Simulation summary

At the r²SCAN level, the 193Ir Mössbauer effect in FeRu2Ir in Pnma shows a Mössbauer quadrupole splitting of iridium of 0.38 mm/s, an EFG tensor eigenvalue V_zz for Ir of 2.46 ×10²¹ V/m² and a η of the EFG at Ir of 0.01.